Computed values

formula & space group & case & method & remark & equilibrium activation energy of diffusion by C vacancies, from its most stable site (Ta-rich) [eV] & equilibrium activation energy of diffusion by C vacancies, from its most stable site (C-rich) [eV] \\
\hline
TaC & Fm-3m & dissolved Ge, rich limits set by the pure elements or spontaneous vacancies, ignoring other compounds & r²SCAN & this method missed its lab check & 3.73 & 5.62 \\